amorphous InGaZnO4 (cooled at 3 K/ps), O atom (bonded to 2 Ga and 2 Zn; 3.43 Å from the defect) at an O vacancy (charge 0; the missing O was bonded to 2 In and 1 Ga; nearest metals Ga at 1.5 Å, In at 1.8 Å, In at 2.4 Å, Zn at 3.2 Å and Zn at 3.2 Å) | DFT-r2SCAN (remark: not checked against measurements; a learned potential made the glass; with the core hole its sign may differ) | initial-state O 1s binding-energy shift (relative to its element's mean in the defect-free film): 0.62 eV | initial-state O 1s binding-energy shift (relative to the same atom without the defect): 0.03 eV